Calculations on neutral Va_As (site 5 of 6) in ordered Ga₀.₈₇₅Al₀.₁₂₅As (Pm) (32-atom supercell, referenced to the pure elements) with SevenNet-l3i5+D3(BJ) (machine-learned potential) yield an E_f of 2.71 eV. Calculations on a neutral Pd-on-Pt antisite in PtPdSe4 (P21/c) (24-atom cell, from the pure elements) with DFT-PBEsol yield an E_f of -0.05 eV. With DFT-PBEsol, we obtain for a neutral Ge interstitial in Hf2Ge (I4/mcm) (24-atom cell) a maximum change in position of a host atom of 0.619 angstrom. With DFT-PBE, we obtain for AuCuSn₈ (C222) a lattice parameter a of 6.654 angstrom, a lattice parameter b of 11.72 angstrom, a unit-cell parameter c of 6.535 angstrom, a volumetric mass density of 7.884 g/cm3, an average distance from each atom to its closest neighbor of 2.822 angstrom and a shortest interatomic contact of 2.803 angstrom. Calculations on a (110)-oriented surface of SrCu₂Sb₂ (P4/nmm) (6.8-Å-thick slab) with optB86b-vdW (remark: doubtful) yield a DOS within ~0.2 eV of EF of 0.433 states/eV per atom. Calculations on a sheet of Ga₆TeS₅ with HSE06@PBE (remark: doubtful) yield an ionisation energy of 6.68 eV. With DFT-HSE06, we obtain for a sheet of GeC (P63/mmc) (1 layer) a calculated band gap of 2.89 eV. With PET-OMat-S+D3(BJ) (machine-learned potential), we obtain for neutral Va_Ga (site 2 of 3) in ordered In₀.₂₅Ga₀.₇₅S (P3m1) (32-atom supercell, referenced to the pure elements) an E_f of 3.17 eV. With MACE-MPA-0+D3(BJ) (machine-learned potential), we obtain for neutral Va_O (site 2 of 3) in indium(III) oxide (In₂O₃) (R3m) (oxygen-rich, 35 atoms/cell) an E_f of 3.61 eV. With DFT-PBEsol, we obtain for neutral Va_O (2-fold site) in Rb₃As₅O₉ (P31m) (supercell size: 34 atoms) an average nearest-neighbor outward relaxation at the defect site of -0.308 angstrom and a maximum change in position of a host atom of 0.313 angstrom. Calculations on the (11-20) surface of TiNbC2 (R-3m) (7.7 Å film) with DFT-PBEsol yield a WF of 3.90 eV. With DFT-PBEsol, we obtain for a (100) film of hafnia (HfO₂) (thickness ≈ 9 Å, Ti substituted for the outermost Hf) an ionisation energy of 5.81 eV. Calculations on a (112̄0)-oriented surface of Ni₂AsBi (P6̄m2) (7.6-Å-thick slab) with DFT-PBE yield a WF of 4.55 eV. Calculations on the (11-20) surface of AlB2-type TiB2 (P6/mmm) (6.0 Å film) with PET-OMAD-S (machine-learned potential) yield a surface formation energy of 4.06 J/m². Calculations on magnesia (MgO) (F4̄3m) with PBEsol+D3(BJ) yield a VRH shear modulus G of 41.36 GPa, an isotropic Young's modulus in the Voigt–Reuss–Hill (VRH) scheme of 111.7 GPa, an elastic stiffness c11 of 145.3 GPa, an elastic stiffness c12 of 113.7 GPa and an elastic stiffness c44 of 76.89 GPa. In the lab, MgO (cubic, Fm-3m) shows a Young's modulus of 320 GPa. In the lab, MgO (periclase, Fm-3m) shows a shear modulus of 129.4 GPa. Calculations on ordered Al₀.₅In₀.₅B₃N₄ (Cm) with PET-OMat-S (machine-learned potential) yield a cell volume per atom of 8.3 A^3/atom.